First-principles data

- orthorhombic Al3GaInP5 (space group No. 44), +1.2% isotropic strain within the (010) plane: PBE+D4 orientationally averaged effective hole mass (harmonic average) 0.315 m_0, strain energy 3.186 meV per atom, mean in-plane stress σ∥ (positive = tensile) 1.980 GPa
- monoclinic ordered Ta0.5Nb0.5P (space group No. 8), +0.8% isotropic strain within the (010) plane: DFT-PBEsol strain energy 2.100 meV per atom, mean in-plane stress σ∥ (positive = tensile) 2.686 GPa